Calculated properties

Within r2SCAN meta-GGA, MnPd6Pt5 (space group Cmmm) is found to have a density of states at the Fermi level of 1.32 per eV per atom. Within r2SCAN meta-GGA, Sc2Ru2Ga (space group #127) is found to have a R at λ = 450 nm of 54 %, a R at λ = 550 nm of 56 %, a R at λ = 633 nm of 57 % and a R at λ = 650 nm of 57 %.